| Formula | Space group | System | Functional | Remark | Result |
|---|---|---|---|---|---|
| intermetallic Li3Tl | Fm-3m, cubic | (111)-plane biaxial strain: +0.5% | HSE06 hybrid DFT | - | wavenumber of the lowest-lying optical phonon at the Brillouin zone centre (negative if imaginary) 180.1 cm^-1 |
| MnFe2In | Fm-3m | - | DFT-LDA | not the ground state; doubtful | wavenumber of the lowest-lying optical phonon at the Brillouin zone centre (negative if imaginary) 199.2 cm^-1 |
| hafnium tin sulfide HfSn2S6 | P-3m1, trigonal | - | vdW-DF-cx | - | computed bandgap energy 1.11 eV |
| lithium silver telluride LiAgTe | F-43m, cubic | - | DFT-LDA | - | wavenumber of the lowest-lying optical phonon at the Brillouin zone centre (negative if imaginary) 129.9 cm^-1 |
| strontium silver lead chloride SrAg2PbCl6 | R-3, rhombohedral | at 3 gigapascals | DFT (PBEsol) | - | static k value 10.0 |
| HfMg2Pt4ScSr2 | C222, orthorhombic | - | r2SCAN+rVV10 | doubtful: it includes the strain energy of another functional's geometry | E_form -0.93 eV atom⁻¹ |
| HfNbVN3 | P312 | - | PET-OMat-S (machine-learned potential) | - | elastic stiffness c44 156.2 GPa; Poisson's ratio (Voigt–Reuss–Hill average) 0.288; isotropic aggregate V_P 6.921 km/s; polycrystalline shear wave velocity 3.779 km/s; Debye temperature derived from elastic moduli 567.0 K |
| gallium aluminum indium arsenide GaAlIn2As4 | P2/m, monoclinic | - | r2SCAN meta-GGA | - | ρ 6.106 g/cm³; avg. NN distance r_NN 2.660 angstrom; lattice parameter a 6.600 angstrom; unit cell dimension b 3.814 angstrom; c-axis lattice parameter 6.777 angstrom; lattice angle β of the conventional cell 93.55 ° |